Simulation summary

Compound, Space group, Case, Method, Remark, Result
BaPt2P3, #14, "neutral Ba-site vacancy, Ba-rich chemical potentials", DFT-r2SCAN, -, unrelaxed formation energy 4.74 eV; change of net moment 0.0 μB
Ba2Sc2(B2O5)(BO3)2, #15, "neutral O-site vacancy, lattice site 4e, (x, y, z) = (0, 0.58, 0.25), at the O-rich chemical potential", DFT-r2SCAN, -, unrelaxed formation energy 6.80 eV; change of net moment 0.0 μB
Sc4Pt3Cu, R-3m, "neutral Pt vacancy, site 3a at 0 0 0, Pt-rich", DFT-r2SCAN, -, unrelaxed formation energy 2.48 eV; change of net moment 0.0 μB
Cu3Al, Pmmn, "neutral Al vacancy, Al-rich", DFT-r2SCAN, -, unrelaxed formation energy 2.14 eV; change of net moment 0.0 μB
L12 TiCo3, #221, "neutral Co-site vacancy, Co-rich chemical potentials", DFT-r2SCAN, -, unrelaxed formation energy 1.79 eV; change of net moment -1.2 μB
Sc2SbS, #62, "neutral Sc-site vacancy, Wyckoff 4c, x = 0.16, y = 0.25, z = 0.24, scandium-rich", DFT-r2SCAN, -, unrelaxed formation energy 2.36 eV; change of net moment 0.0 μB
BiTaO4, Pnna, "neutral O vacancy, site 8e at 0.08 0.1 0.91, O-rich", DFT-r2SCAN, -, unrelaxed formation energy 5.12 eV; change of net moment 0.0 μB
PdP3, Im-3, "neutral Pd vacancy, Pd-rich", DFT-r2SCAN, -, unrelaxed formation energy 2.74 eV; change of net moment 0.0 μB
D0a NbPt3, -, "neutral Pt-site vacancy, Wyckoff position 2b (0.25, 0.75, 0.16), in the Pt-rich limit", DFT-r2SCAN, -, unrelaxed formation energy 1.63 eV; change of net moment 0.0 μB
NbNi4P16, C2/c, "neutral Ni vacancy, site 8f at 0.25 0.06 0.13, Ni-rich", DFT-r2SCAN, -, unrelaxed formation energy 3.25 eV; change of net moment 0.0 μB
SiAsTe3, #148, "neutral Si-site vacancy, Si-rich chemical potentials", r²SCAN+rVV10, -, unrelaxed formation energy 2.81 eV; change of net moment 0.0 μB
hexagonal niobium disilicide, -, "neutral Si-site vacancy, Si-rich chemical potentials", DFT-r2SCAN, -, unrelaxed formation energy 2.73 eV; change of net moment 0.0 μB
orthorhombic barium orthosilicate, #62, "neutral Ba-site vacancy, Wyckoff 4c, x = 0.34, y = 0.25, z = 0.92, barium-rich", DFT-r2SCAN, -, unrelaxed formation energy 10.36 eV; change of net moment 2 μB
Sr2IrO4, I41/acd, "neutral Sr vacancy, Sr-rich", DFT-r2SCAN, -, unrelaxed formation energy 7.09 eV; change of net moment 2.2 μB
ZnBe2Se3, #9, "neutral Se-site vacancy, under Se-rich growth conditions, 4a site at x = 0.14, y = 0.1, z = 0.39", DFT-r2SCAN, -, unrelaxed formation energy 4.89 eV; change of net moment 0.0 μB
SrZnO2 (strontium zinc oxide), #62, "neutral Sr-site vacancy, Sr-rich chemical potentials", DFT-r2SCAN, -, unrelaxed formation energy 9.46 eV; change of net moment 0.2 μB
Ta3N5 (tantalum(V) nitride), #63, "neutral N-site vacancy, 8f position, fractional coordinates 0, 0.31, 0.07, nitrogen-rich environment", DFT-r2SCAN, -, unrelaxed formation energy 3.42 eV
BaSn2, P-3m1, "neutral Ba vacancy, Ba-rich", DFT-r2SCAN, -, unrelaxed formation energy 2.94 eV; change of net moment 0.0 μB
D023-ZrGa3, #139, "neutral Ga-site vacancy, lattice site 4e, (x, y, z) = (0, 0, 0.38), at the Ga-rich chemical potential", DFT-r2SCAN, -, unrelaxed formation energy 1.07 eV; change of net moment 0.0 μB
L21 ScCu2Ga, -, "neutral Ga-site vacancy, Ga-rich chemical potentials", DFT-r2SCAN, ends as Cu on Ga's site beside a vacancy of Cu, unrelaxed formation energy 3.26 eV; change of net moment 0.0 μB
Y6Zn23P, Fm-3m, "neutral P vacancy, P-rich", DFT-r2SCAN, -, unrelaxed formation energy 3.60 eV
SbSiSe3, R-3, "neutral Sb vacancy, Sb-rich", r²SCAN+rVV10, -, unrelaxed formation energy 1.83 eV
Mg4TiN4, P-1, "neutral Ti vacancy, Ti-rich", DFT-r2SCAN, -, unrelaxed formation energy 12.24 eV; change of net moment 2 μB
CdZn7Se8, #216, "neutral Se-site vacancy, lattice site 16e, (x, y, z) = (0.87, 0.87, 0.87), at the Se-rich chemical potential", DFT-r2SCAN, -, unrelaxed formation energy 4.26 eV; change of net moment 0.0 μB
Zr2CoSi2, #12, "neutral Si-site vacancy, 4i site at (0.49, 0, 0.62), Si-rich conditions", DFT-r2SCAN, -, unrelaxed formation energy 3.85 eV; change of net moment 0.8 μB
GaRuO4, #14, "neutral O-site vacancy, lattice site 4e, (x, y, z) = (0.16, 0.19, 0.35), at the O-rich chemical potential", DFT-r2SCAN, -, unrelaxed formation energy 3.51 eV
Mn4Co11Ga5, R-3m, "neutral Co vacancy, site 6c at 0 0 0.05, Co-rich", DFT-r2SCAN, -, unrelaxed formation energy 1.08 eV; change of net moment 0.6 μB
Hf6Pd7Ga16, #225, "neutral Ga-site vacancy, 32f position, fractional coordinates 0.12, 0.12, 0.12, gallium-rich environment", DFT-r2SCAN, ends as Pd on Ga's site beside a vacancy of Pd, unrelaxed formation energy 0.98 eV; change of net moment 0.0 μB
KTaP2O6(P2O7), P212121, "neutral P vacancy, site 4a at 0.08 0.39 0.57, P-rich", DFT-r2SCAN, -, unrelaxed formation energy 15.50 eV; change of net moment 1 μB
SrMg3SiN4, #88, "neutral Mg-site vacancy, 16f position, fractional coordinates 0.02, 0.41, 0.56, magnesium-rich environment", DFT-r2SCAN, -, unrelaxed formation energy 6.10 eV; change of net moment 2 μB
BaNi2Al9, #191, "neutral Ba-site vacancy, Ba-rich chemical potentials", DFT-r2SCAN, -, unrelaxed formation energy 2.16 eV; change of net moment 0.0 μB
MnPS3 (manganese phosphorus trisulfide), #12, "neutral Mn-site vacancy, Mn-rich chemical potentials", r²SCAN+rVV10, -, unrelaxed formation energy 3.86 eV; change of net moment 3.1 μB